With r2SCAN+rVV10, we obtain for Na3GaSe3 [P21/c] a mean atomic volume of 24.8 Å3/atom.
With HSE06 hybrid DFT, we obtain for Cs3LaI6 [P42/m] a theoretical smallest direct band-gap energy E_g,dir of 4.36 eV and a theoretical band-gap energy (incl. SOC) of 4.02 eV.